1. Au$_4$Ti [#87], -1.5% uniaxial strain along [100]: PBEsol computed band gap 0.00 eV
2. ordered Ga$_{0.6}$In$_{0.4}$Bi [#119]: PET-OMAD-S (machine-learned potential) lowest zone-center optical phonon frequency (negative if imaginary) 25.06 cm⁻¹
3. MgHg2ZnTe4 [Pmm2]: MACE-MPA-0 (machine-learned potential) lowest zone-center optical phonon frequency (negative if imaginary) 27.47 cm⁻¹
4. ZnRhCa [#74]: PBEsol+DMFT long-time d-shell moment in the paramagnet (maximum over sites) 0.046 Bohr magnetons, largest unscreened (instantaneous) d-shell local moment 0.997 Bohr magnetons, ratio of the quasiparticle effective mass to the band mass 1.056
5. Zn$_2$MgS$_2$Te [#44]: HSE06 computed band gap 2.07 eV
6. Ga$_2$Cu$_2$ZrSc [#187]: PET-MAD-S 1.6 (machine-learned potential) (remark: without LO-TO splitting) ω$_{max}$(Γ) 243 cm⁻¹
7. AlCu$_2$Co$_2$ [#139]: r²SCAN (remark: doubtful: it relaxed to a cell whose proportions differ from the given one's by over 8%) density of states within about 0.2 eV of the Fermi energy 0.317 states/eV per atom, spin polarisation of the electronic states near the Fermi level 0.60 %, isotropic shear modulus μ (Hill approximation) 60.98 GPa, Hill-averaged Young's modulus 162.2 GPa, elastic constant C$_{11}$ 241.8 GPa, elastic constant C$_{12}$ 97.41 GPa
8. In4AlGaN6 [Pm]: r2SCAN+D3(BJ) (remark: doubtful: it includes the strain energy of another functional's geometry) energy relative to the composition-weighted average of In$_2$GaN$_3$ and In$_2$AlN$_3$ in their Pm forms 1.223 meV per atom